Calculated properties

Compound; Symmetry; Case; Method; Result; expt.
NbSCl; P-3m1, no. 164; -; r2SCAN+D4; ρ 4.48 g cm⁻³; -
CoNiAs2; Pnnm; no spin; r2SCAN; "ρ 8.08 g cm⁻³; cohesive energy 4.01 eV/atom; DOS at the Fermi level 0.679 per eV per atom"; -
Cs2ClO4Br; I-42m, no. 121; -; r2SCAN; "ρ 3.45 g cm⁻³; ΔE vs. competing phases 95 meV/atom; cohesive energy 2.88 eV/atom"; -
RbCrSnS4; Pm; -; r2SCAN+rVV10; "ρ 3.60 g cm⁻³; ΔE vs. competing phases -16 meV/atom; cohesive energy 3.92 eV/atom"; -
CdTl2Se2; I-42d, no. 122; -; r2SCAN+rVV10; "ρ 7.60 g cm⁻³; ΔE vs. competing phases 70 meV/atom; cohesive energy 2.76 eV/atom"; -
AsPSe3; P3, no. 143; -; r2SCAN; "ρ 4.49 g cm⁻³; ΔE vs. competing phases 91 meV/atom; cohesive energy 2.79 eV/atom"; -
Be8Sc3P8; P-3m1, no. 164; -; r2SCAN; "ρ 2.74 g cm⁻³; ΔE vs. competing phases 62 meV/atom; cohesive energy 4.38 eV/atom; DOS at the Fermi level 0.23 per eV per atom"; -
Ca(SCN)Cl; Pnma; -; r2SCAN+rVV10; "ρ 2.37 g cm⁻³; ΔE vs. competing phases 145 meV/atom; cohesive energy 5.03 eV/atom"; -
BeSc3C4; Immm, no. 71; -; PBEsol; "ρ 3.72 g cm⁻³; DOS at the Fermi level 0.30 per eV per atom"; -
Mg4BaSi2; P42/mnm, no. 136; -; r2SCAN; "ρ 2.90 g cm⁻³; ΔE vs. competing phases 54 meV/atom; cohesive energy 2.85 eV/atom; DOS at the Fermi level 0.35 per eV per atom"; -
HgIBr; Cmc21; -; r2SCAN+rVV10; "ρ 6.35 g cm⁻³; ΔE vs. competing phases 7 meV/atom; cohesive energy 1.66 eV/atom"; -
TaCsSe3; Cmc21, no. 36; -; r2SCAN; "ρ 5.75 g cm⁻³; cohesive energy 4.43 eV/atom"; -
NbTi2S6; P-3m1, no. 164; -; r2SCAN; "ρ 3.48 g cm⁻³; ΔE vs. competing phases 14 meV/atom; cohesive energy 5.11 eV/atom; DOS at the Fermi level 0.28 per eV per atom"; -
CsIClF; P21/m; -; r2SCAN; "ρ 3.40 g cm⁻³; ΔE vs. competing phases 27 meV/atom"; -
SrB2H8; R-3, no. 148; -; r2SCAN; "ρ 1.73 g cm⁻³; ΔE vs. competing phases -80 meV/atom; cohesive energy 3.41 eV/atom"; -
PdTe2; Pa-3, no. 205; spin-unpolarized; r2SCAN; "ρ 8.07 g cm⁻³; cohesive energy 3.17 eV/atom; DOS at the Fermi level 0.477 per eV per atom"; PdTe2 (Cd(OH)2 (C6) type, P-3m1): density = 8.3 g/cm³ (single crystal, X-ray density)
La3In4Ge; I4/mcm; -; r2SCAN; "ρ 6.87 g cm⁻³; ΔE vs. competing phases 10 meV/atom; cohesive energy 3.89 eV/atom; DOS at the Fermi level 0.72 per eV per atom"; -
Be2Ti3ScSi4; Cm, no. 8; -; r2SCAN; "ρ 3.81 g cm⁻³; cohesive energy 5.06 eV/atom; DOS at the Fermi level 0.383 per eV per atom"; -
Hg2Na; P6/mmm, no. 191; -; r2SCAN; "ρ 9.68 g cm⁻³; ΔE vs. competing phases -17 meV/atom; cohesive energy 0.94 eV/atom; DOS at the Fermi level 0.33 per eV per atom"; density = 9.96 g/cm³ (modified AlB2 type, X-ray density from lattice parameters)
delta-Pd2Al3; P-3m1; -; optB86b-vdW; "ρ 6.09 g cm⁻³; DOS at the Fermi level 0.243 per eV per atom"; density = 6.132 g/cm³ (X-ray)
NiCo2Si6; P-3m1, no. 164; -; r2SCAN; "ρ 5.06 g cm⁻³; ΔE vs. competing phases -5 meV/atom; cohesive energy 5.09 eV/atom; DOS at the Fermi level 0.22 per eV per atom"; -
NbAgK2O4; Pmm2, no. 25; -; r2SCAN; "ρ 4.41 g cm⁻³; cohesive energy 4.86 eV/atom"; -
CuNb12Ti2; I4/mmm, no. 139; -; r2SCAN; "ρ 8.09 g cm⁻³; ΔE vs. competing phases 16 meV/atom; cohesive energy 6.01 eV/atom; DOS at the Fermi level 1.32 per eV per atom"; -
LuAgMgCl6; P312; -; r2SCAN+rVV10; "ρ 3.93 g cm⁻³; ΔE vs. competing phases 13 meV/atom; cohesive energy 3.96 eV/atom"; -
Ta2O5; I41/amd, no. 141; -; r2SCAN; "ρ 7.60 g cm⁻³; ΔE vs. competing phases -109 meV/atom; cohesive energy 7.39 eV/atom"; "Ta2O5 (phase not stated): density = 8.2 g/cm³ (printed as specific gravity); Ta2O5 (rhombic): cohesive energy = 7.1745 eV per atom (0 K)"
TaMoN; P4/nmm; -; r2SCAN; "ρ 13.06 g cm⁻³; ΔE vs. competing phases 19 meV/atom; cohesive energy 7.01 eV/atom; DOS at the Fermi level 0.23 per eV per atom"; -
RbPtH; P4/mmm; -; r2SCAN+rVV10; "ρ 7.52 g cm⁻³; ΔE vs. competing phases 269 meV/atom; cohesive energy 3.17 eV/atom"; -
YRu2Ge2; I4/mmm; -; r2SCAN; "ρ 8.21 g cm⁻³; ΔE vs. competing phases -91 meV/atom; cohesive energy 5.60 eV/atom; DOS at the Fermi level 0.44 per eV per atom"; -
PbTlSeBr; P4/mmm, no. 123; -; optB86b-vdW; "ρ 7.43 g cm⁻³; ΔE vs. competing phases 115 meV/atom"; -
WBi2O6; Aea2, no. 41; -; r2SCAN; "ρ 9.23 g cm⁻³; ΔE vs. competing phases -44 meV/atom; cohesive energy 5.13 eV/atom"; WBi2O6 (Pca21): density = 9.5 g/cm³
MgBa2Cl6; P-62m, no. 189; -; r2SCAN+rVV10; "ρ 3.77 g cm⁻³; ΔE vs. competing phases 134 meV/atom; cohesive energy 4.20 eV/atom"; -
Cs2AgPBr6; Fm-3m; -; r2SCAN+rVV10; "ρ 4.75 g cm⁻³; ΔE vs. competing phases 10 meV/atom; cohesive energy 2.80 eV/atom"; -